Calculated properties

Formula, Symmetry, System, Theory, Result
monoclinic Rb3VO(CO3)(O2)2, Cm, -, r2SCAN meta-GGA, formation enthalpy -1.80 eV/atom
Mg3Ga4Se9, P-3m1, -, r²SCAN+rVV10, magnetic moment 0.00 μB per atom
orthorhombic BaY2ZnO5, Pnma, -, r2SCAN meta-GGA, magnetic moment 0.00 μB per atom
tetragonal NaBa2CuO4, I4/mmm, -, "r²SCAN+rVV10 with independent particles and HSE06's gap, at long wavelengths", static birefringence Δn (IPA) 0.229; static refractive index in the independent-particle approximation 2.03
hexagonal YZn3N3, P6_3/mmc, -, "a calculation of effective masses (r²SCAN on HSE06's structure, without spin-orbit coupling)", mh* along the lightest direction 0.63 mₑ; effective hole mass mh* along the direction of largest mass 3.83 mₑ; splitting between the top two valence bands at the VBM 0.00 eV; smallest vertical gap to the next band up among states near the conduction band edge 0.98 eV; smallest separation ΔE_min to the next band for near-edge hole states 0.00 eV; average effective mass of the heavier carrier (r2SCAN) 0.87 mₑ
ThNF, P-3m1, -, r²SCAN+D4, magnetic moment 0.00 μB per atom
rhombohedral La4Th, R-3m, -, anisotropic Eliashberg theory in PBEsol, superconducting transition temperature from anisotropic Eliashberg theory 11.1 K
tetragonal CuZn2AlS4, I-4, temperature: 300, r2SCAN meta-GGA, "LTC in the direction of easiest heat flow at room temperature from the phonon Boltzmann equation at the r2SCAN level 12.68 W/(m K); smallest principal value of the lattice thermal conductivity tensor at room temperature from the Boltzmann transport equation with r²SCAN 12.41 W/(m K); ratio of largest to smallest principal lattice thermal conductivity at room temperature from the phonon Boltzmann equation at the r²SCAN level 1.02; isotopically pure average lattice thermal conductivity at room temperature (r2SCAN, BTE) 12.65 W/(m K); mean ratio of phonon line width to phonon frequency at room temperature (DFT-BTE, r2SCAN) 2.1 %; phonon mean free path at which the normalized cumulative κL reaches 0.5 (BTE with r2SCAN, T = 300 K) 351.4 nm"